C₆Ge₅Si [P31m], N(C) defect (site 2 of 3), 1-in-18 replacement; AM05 (remark: doubtful: it includes the strain energy of another functional's geometry); energy of substitution 0.59 eV
B1 ClLi, Pt(Li) defect, 1-in-16 replacement; DFT-PBEsol; energy of substitution 5.75 eV
Al₄Ba [I4/mmm], Rb(Ba) defect, 1-in-5 replacement; PET-MAD-S 1.6 (machine-learned potential); energy of substitution 1.95 eV
Al3P2As [P1], S substituting for As (site 1 of 2), 1 in 4; PBE+D3(BJ) (remark: doubtful: it includes the strain energy of another functional's geometry); energy of substitution -0.27 eV
AlNTi₂ [P6₃/mmc], S(N) defect, 1-in-8 replacement; DFT-PBE (remark: doubtful: it includes the strain energy of another functional's geometry); energy of substitution 2.51 eV
N₃Sc₂Y [Cmcm], Ge(N) defect (next to 5 Sc and 1 Y), 1-in-12 replacement; DFT (r2SCAN); energy of substitution 6.06 eV
MoReS₃Se [P3m1], Sb(Se) defect, biaxial ε_∥ = -3% on (0001), doping level 1/4; PET-MAD-S 1.6 (machine-learned potential) (remark: doubtful: it includes the strain energy of another functional's geometry); energy of substitution 0.86 eV
InAl2P3 [P3m1], Pb substituting for In, under -2.4% of biaxial strain in the (0001) plane ({111} on the underlying cubic axes), 1 in 4; DFT-PBEsol; energy of substitution 1.63 eV
zincblende GeSi, In(Si) defect, 1-in-27 replacement; DFT-PBE (remark: doubtful: it includes the strain energy of another functional's geometry); energy of substitution 0.96 eV
Al₃As₂P [Cm], Mg(Al) defect (site 2 of 6), 1-in-18 replacement; DFT-PBE; energy of substitution 0.91 eV
NaH [Fm-3m], Al substituting for Na, 1 in 16; PET-OMat-S (machine-learned potential); energy of substitution 2.20 eV
Ge₃La₃Sc [P6̄m2], Zr(Sc) defect, 1-in-4 replacement; DFT-PBE; energy of substitution 0.84 eV
AsCuSiZr [P4/nmm], Ta(Zr) defect, 1-in-8 replacement; DFT-PBEsol; energy of substitution 1.61 eV
Cl₃Mg₂PSn [P4/mmm], Al(Sn) defect, 1-in-4 replacement; DFT-PBE; energy of substitution -0.87 eV
Ge2SiN4 [Imma], Sb substituting for Ge (6-fold site), 1 in 8; DFT-PBEsol; energy of substitution 3.44 eV
MoN₂Ti [P3̄m1], B(N) defect, 1-in-18 replacement; PET-MAD-S 1.6 (machine-learned potential); energy of substitution 2.14 eV
HgZnS2 [P3m1], Li substituting for Hg, 1 in 9; DFT-PBEsol (remark: doubtful); energy of substitution -1.38 eV
GaAlNP [P3m1], Te substituting for P (next to 1 Al and 3 Ga), under -1% of biaxial strain in the (0001) plane (on the ordered crystal's own axes), 1 in 8; PBE+D3 (remark: doubtful: it includes the strain energy of another functional's geometry); energy of substitution 2.14 eV
Ge₂O₆Sn [C2/c], vanadium on the Sn site, 1-in-4 replacement; RPBE (remark: doubtful: it includes the strain energy of another functional's geometry); energy of substitution -2.71 eV
Al₅Cd₂ [I4/mmm], Ga(Cd) defect, 1-in-10 replacement; revPBE+D3(BJ) (remark: doubtful: it includes the strain energy of another functional's geometry); energy of substitution -0.30 eV
As₄BiGa₅ [Cm], Se(As) defect (site 2 of 2), 1-in-12 replacement; DFT-PBE (remark: doubtful: it includes the strain energy of another functional's geometry); energy of substitution 0.09 eV
Ge₃N₄ [I4̄3d], Al(Ge) defect, 1-in-12 replacement; DFT-PBE (remark: doubtful: it includes the strain energy of another functional's geometry); energy of substitution -1.80 eV
PtSeTe [P3̄m1], Rh(Pt) defect (next to 6 Te), 1-in-8 replacement; PET-OMat-S (machine-learned potential); energy of substitution -0.04 eV
B₄CrFe [P6̄m2], Mn(Fe) defect, 1-in-4 replacement; WC (remark: doubtful: it includes the strain energy of another functional's geometry); energy of substitution -0.23 eV
C15 CaIr2 [Fd-3m], Pt substituting for Ir, 1 in 16; revTPSS (remark: doubtful: it includes the strain energy of another functional's geometry); energy of substitution -0.79 eV
Mo₄S₅Se₃ [P3m1], Bi(Mo) defect (site 1 of 4), 1-in-12 replacement; PBE+D3(BJ); energy of substitution 5.34 eV
Al₅Ga₃P₈ [P3m1], Si(P) defect (next to 2 Al and 2 Ga), 1-in-16 replacement; DFT-PBEsol; energy of substitution 2.09 eV
GaInN₂ [R3m], Ge(Ga) defect, 1-in-7 replacement; DFT-PBE; energy of substitution 1.06 eV
Al₄C₅HfZr [Cm], Ge(Al) defect (site 2 of 4), 1-in-12 replacement; DFT-PBE; energy of substitution 0.62 eV
η2-AlCu [C2/m], Si(Al) defect (next to 5 Al and 6 Cu), 1-in-15 replacement; DFT-PBE; energy of substitution 0.80 eV
PbF2 [Fm-3m], Ba substituting for Pb, 1 in 8; DFT (r2SCAN); energy of substitution -4.81 eV
alpha-CTa₂, Mo(Ta) defect, 1-in-18 replacement; PET-OMAD-S (machine-learned potential); energy of substitution 0.68 eV